DFT results

Formula	Symmetry	System	Theory	Result
orthorhombic ordered CdS$_{0.25}$Se$_{0.75}$	Pmm2	-	GW (G₀W₀@PBE)	theoretical E$_{gap}$ 1.29 eV
MnAuZn6	P4/mmm	spins alternating (110) planes	r²SCAN	total magnetic moment per atom 0.00 μB per atom
cubic LuPd$_2$Sb	Fm$\bar{3}$m	-	MACE-MPA-0 (machine-learned potential)	average volume per atom 18.9 Å3/atom
monoclinic Cd$_4$S$_2$SeSn$_4$Te$_5$	P2/m	-	r²SCAN	average volume per atom 27.5 Å3/atom
tetragonal CaPt$_6$Ti	P4/mmm	-	PET-OMat-S (machine-learned potential)	single-crystal elastic constant C44 90.69 GPa; VRH Poisson's ratio 0.314; polycrystalline longitudinal sound velocity 4.073 km s⁻¹; transverse sound velocity v$_t$ of the polycrystalline aggregate 2.120 km s⁻¹; Debye temperature from elastic wave velocities 278.9 K
Pb7Bi2	P-31m	-0.8% biaxial strain in the (0001) plane	HSE	theoretical E$_{gap}$ 0.00 eV
orthorhombic Ag$_2$Al$_6$CuNi	Amm2	-	r²SCAN	average volume per atom 14.9 Å3/atom
rhombohedral Ge$_3$S$_4$Zn	R$\bar{3}$m	-	r²SCAN	average volume per atom 18.8 Å3/atom